| Crystal | System | Theory | Mean distance from O to 3 Ga neighbours (for the defect's O, 64-site cell, one k-point) [Å] | Net spin moment [μB] |
|---|---|---|---|---|
| GaAs (gallium arsenide) | As-O pair (AsGa–OAs), trigonal C_3v center, charge q = +1 | DFT-r2SCAN | 1.999 | 0 |